Simulation summary

tetragonal TiNbBi in P4/nmm by HSE (remark: doubtful: the average over energy may be far from the value at the Fermi level itself, and can even change the other way) -> electronic density of states near the Fermi level (within about 0.4 eV) 0.420 states/eV per atom
tetragonal CdTiGa₂ in P4/mmm by GGA-PBEsol -> electronic density of states near the Fermi level (within about 0.4 eV) 0.387 states/eV per atom, GH 54.40 GPa, Hill Young's modulus EH 139.2 GPa, elastic constant C11 172.2 GPa, elastic constant C12 73.12 GPa, elastic constant C13 66.79 GPa
BaPdRuSi2 in I-4m2 by rMS-RPBEl -> formation energy -0.62 eV per atom
B2 NiMn by GGA-PBEsol -> calculated Eg 0.00 eV [experiment: NiMn (L1_0, P4/mmm): band gap = 0 eV (a metal, no gap)]
rhombohedral BaSrFeRuO₆ in R3̄m, (2+2) SL by PBEsol+U -> calculated Eg 0.00 eV
B19 TiAu martensite by HSE -> formation energy -0.46 eV per atom
TaTiCo6 in I4mm, 1 + 1 superlattice by vdW-DF-C09 -> net spin moment 0.17 μ_B/atom
cubic V₆PdPt in Pm3̄, (1+1) SL by HSE12 -> average volume per atom 13.4 A^3/atom